Formula & Method & Remark & Mean Fermi velocity [10⁵ m/s] \\
\hline
Cu & r2SCAN & doubtful & 11.51 \\